First-principles data

formula, space group, system, method, remark, result
ordered KCu2NbTe0.5Se3.5, "P1, No. 1", middle pair, DFT (PBEsol), -, pair interaction energy E_int (negative values indicate attraction) -0.033 eV
TcP3, "Pnma, No. 62", "(010) face, 7.7 Å film", rVV10, -, work function Φ 4.8 eV
MgCd3S2Se2, R3m, -, MACE-MPA-0 (machine-learned potential), -, compression modulus 46 GPa
MgLa2Rh4Si3, "P-4m2, No. 115", "V_Si (q = 0) (5-fold site), 30-atom cell", r²SCAN+rVV10, -, density of states within about 0.4 eV of the Fermi energy 0.512 states/eV per atom
CaRu2Zn2B, "P4/mmm, No. 123", "Cu_Ru, 1 in 8", hybrid DFT (HSE06), -, density of states within about 0.4 eV of the Fermi energy 0.296 states/eV per atom
VNi3Se4, P-43m, -, r²SCAN+rVV10, -, density of states within about 0.4 eV of the Fermi energy 0.856 states/eV per atom
SnGe11, "P-4m2, No. 115", "B_Ge (site 1 of 6), 1 in 44", hybrid DFT (HSE06), -, substitutional energy 1.3 eV
Hf3Zr6N, Cmc21, "(010) surface, 8.4 Å film", optB88-vdW, -, density of states within about 0.2 eV of the Fermi energy 1.163 states/eV per atom
ordered SnHf0.5Zr0.5S3, "Pmc21, No. 26", -, DFT (PBEsol), -, enthalpy of formation -1.2 eV per atom
Mg5Ag4Cu, P4/mmm, "In substituting for Ag (8-fold site), 1 in 16", DFT (r2SCAN), doubtful, substitutional energy 0.3 eV
RhNi5Cu6, "P2/m, No. 10", "(001) face, 6.1 Å film", PBEsol+DMFT, -, largest persistent d-electron local moment in the paramagnet 0.595 μ_B; largest instantaneous d-shell magnetic moment 1.138 μ_B; effective mass enhancement 2.858
V3Al, Cmmm, -, rMS-RPBEl, doubtful: it includes the strain energy of another functional's geometry, enthalpy of formation -0.1 eV per atom